Computed values

- cubic Al<sub>4</sub>CdO<sub>8</sub>Zn (space group F-43m): MACE-MPA-0+D3(BJ) (machine-learned potential) formation energy from the elements -2.73 eV per atom
- monoclinic As<sub>5</sub>In<sub>8</sub>P<sub>3</sub> (space group Pm), Pm order with 46% unlike pairs: LAK (remark: doubtful: it includes the strain energy of another functional's geometry) formation energy from the elements -0.45 eV per atom
- monoclinic BrPbS<sub>2</sub>Sb (space group C2/m): DFT (PBEsol) formation energy from the elements -0.55 eV per atom
- Cs2PdBr4 (space group P4/mmm): DFT (PBEsol) formation energy from the elements -1.34 eV per atom
- orthorhombic Pt<sub>2</sub>ScV (space group Amm2): DFT (PBEsol) formation energy from the elements -0.72 eV per atom
- orthorhombic NbO<sub>4</sub>Y (space group Cmmm): DFT (PBE) (remark: doubtful: it includes the strain energy of another functional's geometry) formation energy from the elements -3.04 eV per atom
- tetragonal Ge<sub>7</sub>Sn (space group I-42m): r2SCAN meta-GGA (remark: doubtful: it includes the strain energy of another functional's geometry) formation energy from the elements 0.03 eV per atom
- trigonal AsLa<sub>2</sub>N (space group P3m1): PET-OMat-S (machine-learned potential) formation energy from the elements -1.07 eV per atom
- orthorhombic CoMnP (space group Pnma): PET-OMat-S (machine-learned potential) formation energy from the elements -0.65 eV per atom
- BaSeO4 (space group F-43m): DFT (PBE) formation energy from the elements -1.50 eV per atom; vs measured: BaSeO4 (Pnma): formation enthalpy -280 kcal/mol (298 K)
- monoclinic Ga<sub>3</sub>InO<sub>6</sub> (space group Cm): MACE-MPA-0 (machine-learned potential) formation energy from the elements -1.93 eV per atom
- orthorhombic CaFeO<sub>4</sub>Pb<sub>2</sub> (space group Pmmm): DFT (PBEsol) formation energy from the elements -1.33 eV per atom